First-principles data

| crystal | symmetry | method | remark | enthalpy of formation [eV atom⁻¹] |
|---|---|---|---|---|
| Zr4AsSe5 | C2/m | HSE06 hybrid DFT | - | -1.5 |
| HfZr2TiS8 | C222 | MS2 | doubtful: it includes the strain energy of another functional's geometry | -1.5 |